DFT results

Within r2SCAN+rVV10, the reaction SiHCl3(g) → SiHCl2* + Cl* (dissociative adsorption; the two halves go to the two atoms of one dimer) at whichever two nearby dimer atoms give the lowest path (bare Ge and bare Ge) on clean Si(001)-2×1, with its top two layers of Ge (2.36 nm² cell) is found to have a d(Si–Ge) at the TS (bond formed) of 2.68 angstrom, a d(Cl–Ge) at the TS (bond formed) of 2.54 angstrom, a TS bond length of the Si–Cl bond that is cleaved of 2.20 angstrom and a lower-bound estimate of the transition structure's imaginary frequency of 33 cm^-1.
The reaction Si3H8(g) + H* → Si2H5* + SiH4(g) (exchange with a surface group; the molecule's Si atom gives one of its own H atoms to the leaving group, and takes the surface's) at a surface Ge atom on H-covered Ge(110) (1.36 nm² cell) was studied in r2SCAN+rVV10, where its d(Si–Ge) at the TS (bond formed) equals 3.29 angstrom, its distance between Si and H at the transition state, the shorter of two bonds the reaction forms equals 1.57 angstrom, its TS bond distance Si-H, longer of the two bonds formed in the reaction equals 2.12 angstrom, its R(Si-Si) in the transition-state geometry, bond broken equals 2.89 angstrom, its TS bond length of the Si–H bond that is cleaved equals 1.76 angstrom and its TS bond length of the Ge–H bond that is cleaved equals 1.58 angstrom.